{"compound": "the reaction cod* + O* → cyclo[CH2CH2CHCHCH2CHCHCH]* + OH* on Ir(100)", "system": "cod: 1,5-cyclooctadiene", "method": "rev-vdW-DF2", "remark": "not checked against measurements", "reaction energy (each species adsorbed separately) [eV]": -0.73}
{"compound": "substitutional nitrogen impurity (N_O) in an amorphous oxide of In and Ga in the atomic ratio 1:5", "system": "defect of charge 0, nitrogen–gallium bonds 1.89, 1.91 and 2.11 Å long", "method": "r²SCAN", "remark": "a learned potential made the glass", "Bader charge of that N [e]": -1.15}
{"compound": "hydroxylated m-HfO₂(1̄11) with 2.3 terminal and 2.3 bridging OH groups per nm²", "system": "band of the O-H stretch of OH bonded to Hf (one mode per cell) at the reacting site before the step O-H* + AlEt3 → O-AlEt2* + C2H6, cell covering 1.3 square nanometres", "method": "r2SCAN+rVV10", "mean length of the stretching bonds [Å]": 0.961, "Cartesian force constant between the bond's two atoms (along the bond) [eV/Å²]": 49.7}
{"compound": "PH₃ on AlN(0001) carrying F at a 3:4 ratio to the top Al atoms", "system": "molecularly adsorbed at 1.00 per nm²", "method": "HSE06-D3//r2SCAN+rVV10", "remark": "not checked against measurements; the slab has an unscreened polarization field; a bond of the surface opens", "adsorption energy (negative if bound) [eV]": -2.00}
{"compound": "a single Na adatom on monolayer MoTe2", "method": "rev-vdW-DF2", "remark": "the same calculation in r2SCAN+rVV10 missed its lab check on metal adatoms", "adsorption energy from the free atom (negative if bound) [eV]": -0.855}
{"compound": "extra Cu atom at an interstitial site near the amorphous Al₂O₃/amorphous InGaZn₄O₇ interface", "system": "distance to interface 1 = 1.8 Å, in a-Al₂O₃, CN(O) = 4 at q = +3, CN(O) = 4 at q = +1", "method": "TASK", "remark": "one site in one model; one charge is only metastable; the glass itself may hold the carrier; not converged with the cell's size; the same calculation in HSE06 missed its lab check", "transition level above valence band of amorphous InGaZn4O7 (+3/+2) [eV]": -0.32}
{"compound": "monoclinic zirconia", "space_group": "P2₁/c", "system": "chlorine–niobium complex (ClO–NbZr), charge -1, spin 1/2, on the O site with 3 Zr at a mean 2.09 Å, about C1 symmetry, nucleus: Zr with 7 O at 2.11 to 2.31 Å, 3.02 Å from the atom with the most spin", "method": "DD-PBE0 on HSE06 geometries", "remark": "not checked against measurements", "quadrupole coupling eQVzz/h of ⁹¹Zr [MHz]": -11.0}
{"compound": "amorphous 2:3:1 indium-gallium-zinc oxide", "system": "In atom (neighbours O at 2.15, 2.20, 2.21, 2.21 and 2.45 Å; H at 1.83 Å; nearest metal In at 3.00 Å; 1.83 Å from the defect) at an O vacancy holding two H (charge 0; as two H on metals; the missing O was bonded to 1 In and 2 Ga; nearest metals Ga at 1.8 Å, In at 2.2 Å, Ga at 2.4 Å, Ga at 3.4 Å and Ga at 3.8 Å)", "method": "HSE06 ΔSCF on r2SCAN geometries", "remark": "not checked against measurements; a learned potential made the glass", "core-level In 3d binding-energy shift (relative to its element's mean in the defect-free film) [eV]": 0.12}